{"compound": "2H-CuAlO2", "space_group": "P63/mmc", "experimental value": "CuAlO2 (delafossite, R-3m): thermal conductivity 3.5 W/(m K) (298 K)", "method": "Boltzmann equation in r²SCAN", "proportion of κL due to wave-like phonon tunnelling at room temperature (Boltzmann equation, r2SCAN) [%]": 0.34, "ratio of largest to smallest principal lattice thermal conductivity at room temperature from the phonon Boltzmann equation at the r²SCAN level": 1.42, "smallest eigenvalue of the κL tensor at room temperature (r2SCAN-BTE) [W/mK]": 55.45, "mode-averaged phonon linewidth normalized by frequency at room temperature with the r2SCAN meta-GGA [%]": 1.4, "average lattice thermal conductivity at room temperature from the Boltzmann transport equation with r2SCAN [W/mK]": 63.13}
{"compound": "SrTi(BO3)2", "space_group": "R-3", "method": "Boltzmann equation in r²SCAN", "proportion of κL due to wave-like phonon tunnelling at room temperature (Boltzmann equation, r2SCAN) [%]": 6.79, "ratio of largest to smallest principal lattice thermal conductivity at room temperature from the phonon Boltzmann equation at the r²SCAN level": 1.94, "lattice thermal conductivity along the least conductive direction at room temperature (r2SCAN) [W/mK]": 3.36, "mean fractional phonon linewidth at room temperature from r²SCAN Boltzmann transport calculations [%]": 2.26, "average lattice thermal conductivity at room temperature from the Boltzmann transport equation with r2SCAN [W/mK]": 5.47}
{"compound": "orthorhombic Sr3GaP3", "space_group": "#64", "method": "Boltzmann equation in r²SCAN+rVV10", "proportion of κL due to wave-like phonon tunnelling at room temperature (Boltzmann equation, r2SCAN) [%]": 8.78, "ratio of largest to smallest principal lattice thermal conductivity at room temperature from the phonon Boltzmann equation at the r²SCAN level": 1.23, "smallest eigenvalue of the κL tensor at room temperature (r2SCAN-BTE) [W/mK]": 2.29, "mean fractional phonon linewidth at room temperature from r²SCAN Boltzmann transport calculations [%]": 2.10, "mean phonon thermal conductivity κph at room temperature calculated using r2SCAN with van der Waals corrections [W/mK]": 2.56}
{"compound": "Gd4Ga2O9", "space_group": "P21/c", "method": "Boltzmann equation in r²SCAN", "proportion of κL due to wave-like phonon tunnelling at room temperature (Boltzmann equation, r2SCAN) [%]": 20.24, "mode-averaged phonon linewidth normalized by frequency at room temperature with the r2SCAN meta-GGA [%]": 3.3}
{"compound": "monoclinic La4Al2O9", "space_group": "#14", "method": "Boltzmann equation in r²SCAN", "proportion of κL due to wave-like phonon tunnelling at room temperature (Boltzmann equation, r2SCAN) [%]": 26.83, "mean fractional phonon linewidth at room temperature from r²SCAN Boltzmann transport calculations [%]": 3.18}
{"compound": "trigonal SnSeS", "space_group": "#156", "method": "Boltzmann equation in r²SCAN+rVV10", "proportion of κL due to wave-like phonon tunnelling at room temperature (Boltzmann equation, r2SCAN) [%]": 0.63, "ratio of largest to smallest principal lattice thermal conductivity at room temperature from the phonon Boltzmann equation at the r²SCAN level": 6.46, "vdW-corrected r2SCAN phonon thermal conductivity κph in the direction of poorest heat conduction at room temperature [W/mK]": 1.85, "average frequency-normalised phonon broadening at room temperature from r2SCAN including dispersion interactions [%]": 2.1, "average lattice thermal conductivity at room temperature from the Boltzmann transport equation with r2SCAN [W/mK]": 8.57}
{"compound": "Ca2Al4Si5O18", "space_group": "Cccm", "method": "Boltzmann equation in r²SCAN", "proportion of κL due to wave-like phonon tunnelling at room temperature (Boltzmann equation, r2SCAN) [%]": 11.88, "mean fractional phonon linewidth at room temperature from r²SCAN Boltzmann transport calculations [%]": 1.27}
{"compound": "cubic GeSi7", "space_group": "#215", "method": "Boltzmann equation in r²SCAN", "proportion of κL due to wave-like phonon tunnelling at room temperature (Boltzmann equation, r2SCAN) [%]": 0.37, "ratio of largest to smallest principal lattice thermal conductivity at room temperature from the phonon Boltzmann equation at the r²SCAN level": 1.00, "smallest eigenvalue of the κL tensor at room temperature (r2SCAN-BTE) [W/mK]": 68.61, "mode-averaged phonon linewidth normalized by frequency at room temperature with the r2SCAN meta-GGA [%]": 0.3, "average lattice thermal conductivity at room temperature from the Boltzmann transport equation with r2SCAN [W/mK]": 68.61}
{"compound": "orthorhombic HfAsTe", "space_group": "#71", "method": "Boltzmann equation in r²SCAN", "proportion of κL due to wave-like phonon tunnelling at room temperature (Boltzmann equation, r2SCAN) [%]": 0.60, "mode-averaged phonon linewidth normalized by frequency at room temperature with the r2SCAN meta-GGA [%]": 0.3}
{"compound": "cubic La3Sc5O12", "space_group": "#230", "method": "Boltzmann equation in r²SCAN", "proportion of κL due to wave-like phonon tunnelling at room temperature (Boltzmann equation, r2SCAN) [%]": 23.21, "ratio of largest to smallest principal lattice thermal conductivity at room temperature from the phonon Boltzmann equation at the r²SCAN level": 1.00, "smallest eigenvalue of the κL tensor at room temperature (r2SCAN-BTE) [W/mK]": 3.76, "mode-averaged phonon linewidth normalized by frequency at room temperature with the r2SCAN meta-GGA [%]": 2.4, "mean phonon thermal conductivity at room temperature calculated with the r2SCAN functional [W/mK]": 3.76}
{"compound": "monoclinic Cu2ZnSiSeS3", "space_group": "#8", "method": "Boltzmann equation in r²SCAN", "proportion of κL due to wave-like phonon tunnelling at room temperature (Boltzmann equation, r2SCAN) [%]": 1.70, "ratio of largest to smallest principal lattice thermal conductivity at room temperature from the phonon Boltzmann equation at the r²SCAN level": 1.15, "lattice thermal conductivity along the least conductive direction at room temperature (r2SCAN) [W/mK]": 6.47, "mean fractional phonon linewidth at room temperature from r²SCAN Boltzmann transport calculations [%]": 2.49, "average lattice thermal conductivity at room temperature from the Boltzmann transport equation with r2SCAN [W/mK]": 6.82}
{"compound": "scheelite LaNbO4", "method": "Boltzmann equation in r²SCAN", "proportion of κL due to wave-like phonon tunnelling at room temperature (Boltzmann equation, r2SCAN) [%]": 15.42, "ratio of largest to smallest principal lattice thermal conductivity at room temperature from the phonon Boltzmann equation at the r²SCAN level": 1.50, "lattice thermal conductivity along the least conductive direction at room temperature (r2SCAN) [W/mK]": 2.32, "mean fractional phonon linewidth at room temperature from r²SCAN Boltzmann transport calculations [%]": 3.34, "average lattice thermal conductivity at room temperature from the Boltzmann transport equation with r2SCAN [W/mK]": 2.87}
{"compound": "dolomite-type MgSn(BO3)2", "method": "Boltzmann equation in r²SCAN", "proportion of κL due to wave-like phonon tunnelling at room temperature (Boltzmann equation, r2SCAN) [%]": 2.00, "ratio of largest to smallest principal lattice thermal conductivity at room temperature from the phonon Boltzmann equation at the r²SCAN level": 1.45, "smallest eigenvalue of the κL tensor at room temperature (r2SCAN-BTE) [W/mK]": 12.18, "mean fractional phonon linewidth at room temperature from r²SCAN Boltzmann transport calculations [%]": 0.80, "average lattice thermal conductivity at room temperature from the Boltzmann transport equation with r2SCAN [W/mK]": 15.85, "average lattice thermal conductivity at room temperature for a grain size of 20 nm (r2SCAN) [W/mK]": 5.29}
{"compound": "cubic RhSbSe", "space_group": "#198", "method": "Boltzmann equation in r²SCAN", "proportion of κL due to wave-like phonon tunnelling at room temperature (Boltzmann equation, r2SCAN) [%]": 0.79, "ratio of largest to smallest principal lattice thermal conductivity at room temperature from the phonon Boltzmann equation at the r²SCAN level": 1.00, "smallest eigenvalue of the κL tensor at room temperature (r2SCAN-BTE) [W/mK]": 16.13, "mean fractional phonon linewidth at room temperature from r²SCAN Boltzmann transport calculations [%]": 0.25, "average lattice thermal conductivity at room temperature from the Boltzmann transport equation with r2SCAN [W/mK]": 16.13}
{"compound": "Bi10Te3", "space_group": "R-3m", "method": "Boltzmann equation in r²SCAN+rVV10", "proportion of κL due to wave-like phonon tunnelling at room temperature (Boltzmann equation, r2SCAN) [%]": 9.00, "mean fractional phonon linewidth at room temperature from r²SCAN Boltzmann transport calculations [%]": 1.40}
{"compound": "orthorhombic Ce2ThO6", "space_group": "#71", "method": "Boltzmann equation in r²SCAN", "proportion of κL due to wave-like phonon tunnelling at room temperature (Boltzmann equation, r2SCAN) [%]": 7.44, "ratio of largest to smallest principal lattice thermal conductivity at room temperature from the phonon Boltzmann equation at the r²SCAN level": 1.14, "smallest eigenvalue of the κL tensor at room temperature (r2SCAN-BTE) [W/mK]": 8.53, "mean fractional phonon linewidth at room temperature from r²SCAN Boltzmann transport calculations [%]": 2.35, "mean phonon thermal conductivity at room temperature calculated with the r2SCAN functional [W/mK]": 9.23}